DFT results

| crystal | space group | case | method | remark | result | observed |
|---|---|---|---|---|---|---|
| orthorhombic ordered Al2S2Te0.5Se0.5 | #44 | - | r2SCAN+D4 | - | εs 7 | - |
| MgY4Ga3 | P4/mmm | - | LDA | - | mean atomic volume 22 Å³/atom | - |
| CV2 | P-3m1 | -1.2% uniaxial strain along [11-20] | HSE06 | doubtful | mean Fermi velocity ⟨vF⟩ 2.974 10⁵ m/s | - |
| γ-InSe | R3m | +2.4% biaxial strain in the (0001) plane | r2SCAN+D3(BJ) | - | lattice parameter a 4.120 angstrom; c-axis lattice parameter 24.83 angstrom; crystal density 5.290 g/cm3; average nearest-neighbour interatomic distance 2.668 angstrom; shortest In–X distance (X in the first shell) 2.668 angstrom; longest In bond length in the first coordination shell 2.792 angstrom | unstrained InSe (rhombohedral, R3m): density 5.53 g/cm³; unstrained InSe (γ, R3m): a = 4.001 Å (single crystal) |
| rhombohedral HSi | #166 | - | HSE06+D3 | - | theoretical band gap Eg 2.9 eV | - |
| orthorhombic LaPdPt4 | #65 | - | HSE06 | without LO-TO splitting | ω_max(Γ) 242 cm⁻¹ | - |
| orthorhombic AlMo2 | #63 | - | PET-OMat-S (machine-learned potential) | - | formation energy per atom -0.1 eV per atom | - |
| rhombohedral Al4Pt2Ru | #166 | - | HSE06 | - | formation energy per atom -1.1 eV per atom | - |
| monoclinic Ag2LaSe6Sr2Y | #8 | - | r2SCAN | - | CBM effective mass 0.44 m_0 | - |
| triclinic ordered Ga2Te1.5Se1.5 | #1 | at 6 GPa | PBEsol | - | mean atomic volume 24 Å³/atom | - |
| Mg3TeS2 | Cmc21 | - | PBEsol | - | εs 8 | - |
| monoclinic CdMg2Se2Te4Zn3 | #5 | - | r2SCAN | - | lowest q = 0 optical phonon frequency ν_opt (minus sign if imaginary) 43.31 cm⁻¹; ⟨ε∞⟩ 6.417; mean long-wavelength refractive index 2.533 | - |
| orthorhombic Cl2LiTl | #63 | - | HSE06 | - | CBM effective mass 0.57 m_0 | - |
| orthorhombic Al3TaTi2 | #65 | - | PBEsol+DMFT | - | largest long-lived d-shell local moment in the paramagnetic state 0.206 μ_B; largest instantaneous d-electron local moment 1.632 μ_B; mass enhancement m*/m 1.165 | - |
| tetragonal Ba2O6SnZr | #123 | - | PBEsol | - | shear modulus (VRH average) 96.89 GPa; modulus of elasticity (Hill average) 241.3 GPa; elastic stiffness constant C11 301.7 GPa; elastic stiffness constant C12 83.06 GPa; elastic stiffness constant C13 85.77 GPa | - |
| wurtzite aluminum arsenide | #186 | - | r2SCAN+D3(BJ) | - | energy relative to zinc blende 6.90 meV/atom | - |